Calculated properties

DFT (r2SCAN) run on Hf4C (Pm-3m, #221) finished: energy of formation = -0.31 eV per atom
TM run on Zr2SnPtSe8 (P3m1, #156) (remark: doubtful: it includes the strain energy of another functional's geometry) finished: energy of formation = -0.90 eV per atom
rSCAN run on SnZnS2 (R-3m, #166) (remark: doubtful: it includes the strain energy of another functional's geometry) finished: energy of formation = -0.48 eV per atom
RPA@r2SCAN run on Pd4AgAu3 (R-3m) finished: energy of formation = -0.09 eV per atom